Simulation summary

Calculations on an O–Ge defect pair (O_N–Ge_Si) in beta-Si3N4 (space group P6_3/m) (charge 0, spin 1/2, on the N site with 3 Si at a mean 1.73 Å, about Cs symmetry, nucleus: N with 2 Si at 1.72 Å and 1 Ge at 1.86 Å, 1.86 Å from the atom with the most spin, mean of 2 alike) with HSE (remark: this charge is never the stable one) yield a principal component of A(¹⁴N) with the smallest absolute value of 9.25 MHz, a ¹⁴N A-tensor eigenvalue of intermediate magnitude of 9.40 MHz, a largest-magnitude principal value of the ¹⁴N hyperfine tensor of 22.4 MHz and a core spin-polarisation contribution to the ¹⁴N Fermi contact term of -3.93 MHz.